First-principles data

PBEsol on HSE06 geometries predicts that a native O interstitial complexed with H at an interstitial site in monoclinic HZO (HfZrO4) in Pc (polar orthorhombic phase, Hf and Zr in alternate (001) planes, charge 0, spin 1/2, about C1 symmetry, nucleus: Zr with 7 O at 2.10 to 2.24 Å, 3.6 Å from the atom with the most spin) (remark: this charge is never the stable one; the isotropic part lacks core polarization) has a ⁹¹Zr anisotropic hyperfine coupling constant b (A∥ = a + 2b) of -0.91 MHz.
r2SCAN on HSE06 geometries predicts that an O vacancy complexed with C replacing O in monoclinic zirconium oxide in P2_1/c (charge -1, spin 1/2, on the O site with 4 Zr at a mean 2.21 Å and the O site with 3 Zr at a mean 2.09 Å, about C1 symmetry, nucleus: Zr with 5 O at 2.11 to 2.20 Å and 1 C at 2.12 Å, 4.15 Å from the atom with the most spin) (remark: hardly checked against measurements for such a metal; the orbital term is left out, and may be large; the isotropic part lacks core polarization; in a test radical the isotropic part was over 25% off the all-electron value) has a ⁹¹Zr anisotropic hyperfine coupling constant b (A∥ = a + 2b) of -5.00 MHz.